Computed values

Formula; Symmetry; Theory; Reflection dip wavelength λ_dip [nm]; dip reflectivity R_dip [%]
Sc₄Rh₃Pd; R3̄m, #166; r2SCAN meta-GGA; 430; 28